cyclo[C(CH(CH3)2)CHCHC(CH2)CHCH](ads) → cyclo[C(C(CH3)2)CHCHC(CH2)CHCH](ads) + H(ads) on Ru(0001) | rev-vdW-DF2 (remark: this method missed its lab check) | activation energy from the adsorbed reactant: 0.48 eV
SiCl2* → SiCl* + Cl* on Rh(211) | r2SCAN+rVV10//rev-vdW-DF2 (remark: the same calculation in rev-vdW-DF2 missed its lab check; the slab's lower magnetic state isn't used) | activation energy from the adsorbed reactant: 0.03 eV | apparent activation energy relative to the gas-phase reactant: -4.47 eV
reaction Mo((CH3)3CN)(N(CH3)2)* → Mo((CH3)3CN)* + N(CH3)2* on Mo(110) | optB88-vdW//rev-vdW-DF2 (remark: the same calculation in rev-vdW-DF2 missed its lab check) | activation energy from the adsorbed reactant: 0.70 eV